Calculated properties

Calculations on a two-dimensional (2D) nanosheet of HfZrS4 (uniaxial ε = +1.6% along the shortest lattice translation) with DFT-PBEsol yield an electron effective mass m* of 0.39 mₑ.